DFT results

With PBEsol with spin–orbit coupling, we obtain for Ru₃Ta in Pm3̄m a resistivity rise at 300 K of 0.36 % per K, a resistivity at 77 K of 2.0 μΩ cm, a resistivity of 8nm wire along best of three axes at 300 K of 19 μΩ cm, a current weighted mean free path at 300 K of 4.9 nm, a Drude lifetime at 300 K of 6.3 fs and an electronic thermal conductivity by Wiedemann Franz at 300 K of 57 W/(m K). Calculations on Al₅Ba₅Pb in P6̄m2 with DFT (r2SCAN) yield a resistivity rise at 300 K of 0.35 % per K, a resistivity at 77 K of 16 μΩ cm, a resistivity of 8nm wire along best of three axes at 300 K of 110 μΩ cm, a current weighted mean free path at 300 K of 7.3 nm, a Drude lifetime at 300 K of 12 fs and an electronic thermal conductivity by Wiedemann Franz at 300 K of 9.0 W/(m K).